DFT results

Task: estimate the LC-ωPBE-D3(BJ)/SMD//B3LYP-D4 result for Al-N bond breaking by NH3(aq) in AlN modeled as an Al(OH)2(H2O)-NHAl(OH)2(H2O) cluster (3 further explicit waters, etchant at 1 mol/L, a path on which the metal first binds the new group) (remark: this method missed its lab check; the change with temperature is unreliable; the metal has fewer neighbors than in many solids, so may react far more easily than its film; the metal may hold too few waters; ωB97M-V's barriers on metals are below measured ones; forms with a further bridge, which can be much lower, were left out).
Answer: per-bond log10 TST rate (rate in s⁻¹) for 1 M etchant at T = 80 °C 3.1

Q: What does ωB97M-V/SMD//B3LYP-D4 give for Si-O bond breaking by H3PO4(aq) in SiO2 modeled as a Si(OH)F2-OSiH3 cluster (6 further explicit waters, etchant at 1 mol/L, associative path) (remark: this method missed its lab check)?
A: The ΔG‡(25 °C, largest rise from reactants or any earlier minimum) is 57.3 kJ mol⁻¹, the per-bond log10 TST rate (rate in s⁻¹) for 1 M etchant at T = 25 °C is 2.8 and the Eyring log(k2/M⁻¹ s⁻¹) per bond at 25 °C and infinite dilution is 2.8.

Q: What does r2SCAN-D4//ωB97X-D3(BJ) give for gaseous Pd(NH2)(hfac) (name: amido(hexafluoroacetylacetonato)palladium) (remark: not checked against measurements)?
A: The IP_vert is 8.77 eV, the adiabatic ionization energy (AIE) is 8.06 eV, the vertical electron affinity (VEA) is 1.83 eV, the electron affinity E(optimized neutral) − E(optimized anion) is 2.26 eV and the VDE of the anion is 2.84 eV.

Task: estimate the r2SCAN result for the Ir/Ru/Ir sandwich with fcc (111) leads and a 7-plane hcp Ru(0001) spacer (listed from the bottom up, strained by up to 0.4%, close-packed rows parallel, the two leads twinned) (remark: this method missed its lab check; an idealized interface).
Answer: adhesion energy of the Ru/upper Ir interface 5.50 J/m2